DFT results

Calculations on As_{Ge} in Ge4SeS3 in No. 2 (chemically ordered alloy, 2i lattice site, coordination shell of 2 S and 1 Se with mean radius 2.47 Å) with r²SCAN+rVV10 yield a d_NN(As–S) at q = -1 of 2.34 Å and a distance of the As atom from the lattice site, charge -1 of 0.82 Å.